Calculated properties

According to PBEsol, the (010) facet of MnP-type PdGe (Pnma, orthorhombic) (5.3 Å thick layer) has a workfunction of 4.6 eV.

According to SCAN, a neutral missing C atom (site 1 of 2) in 4H-SiC (32-atom host supercell, Si-rich regime) (remark: doubtful: it includes the strain energy of another functional's geometry) has an E_f of 4.1 eV.

At the r2SCAN level, Al6Cu2Ru (P-3m1, trigonal) shows a lattice parameter along the a axis of 4.038 Å and a c-axis lattice parameter of 10.24 Å.

At the r2SCAN+D3(BJ) level, a N-for-O substitution in ZrO2 (P-3m1, trigonal) (16.7% N doping) shows a theoretical largest energy gap near the Fermi level of 2.096 eV and a theoretical gap between the highest occupied and lowest unoccupied levels of 0.876 eV. When undoped ZrO2 (phase not stated) is measured, the band gap is 5.8 eV (indirect).

According to PBEsol, GaIn2AlTe4 (I222, orthorhombic) has a highest Gamma-point phonon wavenumber of the calculated cell of 198.1 1/cm.

At the r2SCAN+rVV10 level, a S-for-N substitution in wurtzite BN (1 out of 36) (remark: doubtful: the moment doesn't fit the electron count, so bands are partly filled on this k-mesh) shows a theoretical largest energy gap near the Fermi level of 4.909 eV and a theoretical gap between the highest occupied and lowest unoccupied levels of 0.000 eV. When undoped BN (phase not stated) is measured, the band gap is 6.4 eV (300 K, indirect).

According to LDA, a neutral missing Ni atom (14-fold site) in Ni20B6Sn3 (Fm-3m, cubic) (relative to the pure elements, supercell of 29 atoms) (remark: doubtful: it includes the strain energy of another functional's geometry) has an E_f of 1.3 eV.

At the PW91 level, SnC2SiO8 (Imm2) shows a theoretical electronic band gap of 2.0 eV.

According to SevenNet-l3i5 (machine-learned potential), BaSnO2 (P21/c) has a G_Hill of 19.66 GPa and a Hill-averaged Young's modulus of 51.10 GPa.

At the PBE level, a neutral missing Ti atom in Ti2HfSi3C6 (P31m, trigonal) (supercell size: 36 atoms) shows a total spin moment per cell of 1.999 Bohr magnetons and a largest on-site spin moment of 0.226 Bohr magnetons.

According to rigid-ion Morse (force field), the (110) facet of NiMnO2 (P4/mmm, tetragonal) (6.5 Å thick layer) (remark: not the ground state) has a surface energy σ of 1.0 J/m2.

According to MACE-MPA-0 (machine-learned potential), NbTa2Na3O9 (P-3m1, trigonal) (remark: doubtful: the cell and its end members may not have kept one structure) has a ΔH_mix relative to NaTaO3 (Pm-3m) and NaNbO3 (Pm-3m) of -1.447 meV/atom.